Calculated properties

| Crystal | Space group | Case | Functional | Remark | Result |
|---|---|---|---|---|---|
| C | Fd-3m | Al on C's site next to Ge on C's site, charge +1, atom: C with 3 C at 1.51 to 1.53 Å and 1 Ge at 1.82 Å, 1.8 Å from the defect | r2SCAN ΔSCF | such values missed their lab check; one k-point can split like atoms by about 0.3 eV | change in carbon 1s binding energy from its perfect-crystal value -0.56 eV; C 1s BE shift due to initial-state effects, relative to the perfect lattice -0.40 eV; core-hole screening component of the carbon 1s XPS chemical shift vs. the defect-free crystal -0.16 eV |
| clean (110) surface of tungsten | - | C atom (bonded to 2 H and 2 C; C-C 1.52 Å) of intact adsorbed BuSH, adsorbed at a surface density of 0.88 × 10¹⁴ per cm² | RPBE ΔSCF on r2SCAN+rVV10 geometries | not checked against measurements; at best metastable, as a reacted form is lower; the hole is probably overscreened in this small cell; a charge-transfer final state, so the main line may lie higher | core-level C 1s binding-energy shift (relative to C bonded to 2 H and 2 C in gaseous BuSH, 1.52 and 1.53 Å from its heavy neighbours, after adding the adsorbate-free surface's work function) -0.87 eV |
| clean (111) surface of copper | - | C atom (bonded to 3 H and C) of intact adsorbed BuPO3H2, adsorbed at a surface density of 0.67 × 10¹⁴ per cm² | RPBE ΔSCF on r2SCAN+rVV10 geometries | not checked against measurements | core-level C 1s binding-energy shift (relative to C bonded to 3 H and C in gaseous BuPO3H2, after adding the adsorbate-free surface's work function) -1.38 eV |
| SiO2 on 4H-SiC(1-100) | - | C atom (bonded to 1 C at 1.55 Å and 3 Si at 1.89 to 1.94 Å; bonded to the added C; 1.3 Å into the 4H-SiC from the interface) at C on Si's site (charge -1; spin moment 1 μB; 2.3 Å into the 4H-SiC from the interface) in a stack | HSE06 ΔSCF | atoms' shifts narrowly missed their lab check; one small model of the interface; the mean of any spin-split line | ΔBE(C 1s) vs. the interior average of defect-free 4H-SiC 0.22 eV |
| clean monoclinic HfO2(001) surface | - | C atom (bonded to 2 H and C, and to O of the surface) of intact adsorbed C2H4, adsorbed at a surface density of 0.95 × 10¹⁴ per cm² | HSE06 ΔSCF on r2SCAN+rVV10 geometries | not checked against measurements; the surface is metastable, as it has a lower form; a bond of the surface opens | C 1s binding energy shift relative to C bonded to 2 H and C in gas-phase C2H4 0.66 eV |
| monoclinic HfO2(001) sandwiched between Ti3AlC(001) electrodes | - | C atom (bonded to 5 Ti at 2.01 to 2.13 Å; 2.1 Å from the defect's centre; 2.0 Å into the electrode from the electrode's outer plane) at a Ti vacancy (in the electrode's outer plane) in a stack | LAK ΔSCF on r2SCAN geometries | atoms' shifts narrowly missed their lab check; one small model of the interface; atoms move off their sites; the stack's own moments are left out | C 1s core-level shift relative to the same atom in the defect-free structure -0.34 eV |
| bare Mo(110) | - | C atom (bonded to 2 F, and to 3 Mo of the surface) of intact adsorbed CF2, coverage 0.89 per nm² | RPBE ΔSCF on r2SCAN+rVV10 geometries | not checked against measurements; at best metastable, as a reacted form is lower | work-function-corrected C 1s binding energy shift vs. C with 2 bonded F neighbours in CF2 vapour (Φ of the adsorbate-free surface added) -6.83 eV |
| gaseous diethylamine (HNEt2) | - | C atom (bonded to 2 H, N and C; one of 2 alike), isolated, in vacuum | CCSD(T) with a fixed core hole on r2SCAN+rVV10 geometries | - | C 1s BE shift from C with 4 bonded H neighbors in CH4 vapor 0.40 eV |
| (2×1)-reconstructed Si(100) surface with one Si–OH and one Si–H per dimer, all Si–OH on the same side of the row | - | C atom (in CH2O; bonded to 2 H and O, and to Si of the surface) of reacted HCHO (inserted into a surface Si-Si bond), adsorbed at a surface density of 0.85 × 10¹⁴ per cm² | PBEsol ΔSCF on r2SCAN+rVV10 geometries | not checked against measurements; the surface is metastable, as it has a lower form; other products may be lower | C 1s BE shift from the gas-phase HCHO value for C with bonds to 2 H and O -4.43 eV |
| clean (0001) surface of ruthenium | - | C atom (bonded to 2 H and 2 C; one of 2 alike) of intact adsorbed butanal, adsorbed at a surface density of 0.99 × 10¹⁴ per cm² | RPBE ΔSCF on r2SCAN+rVV10 geometries | not checked against measurements | core-level C 1s binding-energy shift (relative to C bonded to 2 H and 2 C in gaseous butanal, a mean over 2 such atoms, after adding the adsorbate-free surface's work function) -1.36 eV |
| clean monoclinic ZrO2(-111) surface | - | C atom (bonded to 3 H and N; one of 2 alike) of intact adsorbed HNMe2, adsorbed at a surface density of 0.75 × 10¹⁴ per cm² | HSE06 ΔSCF on r2SCAN+rVV10 geometries | not checked against measurements | carbon 1s core-electron binding-energy shift relative to C bonded to 3 H and N in gaseous HNMe2 -0.16 eV |
| clean (110) surface of tantalum | - | C atom (in C2H5Zn; bonded to 3 H and C) of reacted ZnEt2 (split into C2H5Zn (on Ta) and C2H5 (on Ta)), adsorbed at a surface density of 0.81 × 10¹⁴ per cm² | RPBE ΔSCF on r2SCAN+rVV10 geometries | not checked against measurements; other products may be lower; a charge-transfer final state, so the main line may lie higher | C 1s core-level shift vs. C bonded to 3 H and C in gaseous DEZ (adsorbate-free surface work function added) -1.24 eV |
| hydroxylated anatase TiO2(001) slab with 4.7 terminally bound OH per nm² of surface | - | C atom (bonded to 2 H, N and C) of intact adsorbed BuNH2, adsorbed at a surface density of 0.78 × 10¹⁴ per cm² | r2SCAN ΔSCF on r2SCAN+rVV10 geometries | not checked against measurements; the real surface's full reconstruction is left out; at best metastable, as a reacted form is lower | core-level C 1s binding-energy shift (relative to C bonded to 2 H, N and C in gaseous BuNH2) 0.16 eV; initial-state part of the C 1s shift (relative to C bonded to 2 H, N and C in gaseous BuNH2) 1.42 eV; final-state (screening) part of the C 1s shift (relative to C bonded to 2 H, N and C in gaseous BuNH2) -1.26 eV |
| clean (111) surface of iridium | - | C atom (in C5H4; bonded to H and 2 C, and to Ir of the surface; C-C 1.48 to 1.49 Å, C-surface Ir 2.08 Å; one of 2 alike) of the adsorbed product of the step C5H5* → C5H4* + H* (earlier: Cp is adsorbed alone), adsorbed at a surface density of 0.98 × 10¹⁴ per cm² | RPBE ΔSCF on r2SCAN+rVV10 geometries | not checked against measurements; the product may have lower forms | core-level C 1s binding-energy shift (relative to C bonded to H and 2 C in gaseous CpH, C-C 1.35 to 1.46 Å, after adding the adsorbate-free surface's work function) -1.01 eV |
| bare InP(110) | - | C atom (bonded to 3 H and Si; one of 2 alike) of intact adsorbed SiMe2(NMe2)2, coverage 0.68 per nm² | HSE06 ΔSCF on r2SCAN+rVV10 geometries | not checked against measurements | C 1s XPS chemical shift vs. C bonded to 3 H and one Si in gas-phase BDMADMS -0.12 eV |
| 4H-SiC | P63mc, No. 186 | (Sc_{Si}–As_{Si}) defect complex, 4H polytype, charge 0, on the Si site with 4 C at 1.89 to 1.90 Å and the Si site with 4 C at 1.88 to 1.89 Å, atom: C with 2 Si at 1.85 Å, 1 As at 1.88 Å and 1 Sc at 2.17 Å, 1.9 Å from the defect | PBEsol ΔSCF on r2SCAN geometries | such values missed their lab check | C 1s core-level shift relative to the same site in the perfect crystal -0.14 eV; C 1s XPS chemical shift vs. the mean of all carbon sites in the defect-free crystal -0.12 eV |